Simulation summary

B1WC predicts that Cu2HgBr3I in P1 has a theoretical band gap of 1.61 eV.

HSE gives Na₂GeClBr₃ in Immm a theoretical band gap of 1.67 eV.

HSE gives Rb2NaInI4 in P2/m a theoretical band gap of 3.47 eV.

LDA gives TiSiO₄ in I4̄ a theoretical band gap of 4.13 eV.